Computed values

When RhLa (P6₃/mmc) is calculated with r²SCAN, the mean atomic volume is 24.8 Å3/atom.

We ran r2SCAN+rVV10 on GaPdS₃ (Pbam) and found that its mean atomic volume is 20.9 Å3/atom.

When CuBa₂Se₃ (Pnma) is calculated with r²SCAN, the mean atomic volume is 29.3 Å3/atom.

When VMn₂S₄ (P2₁/m) is calculated with r2SCAN+rVV10, the mean atomic volume is 17.3 Å3/atom.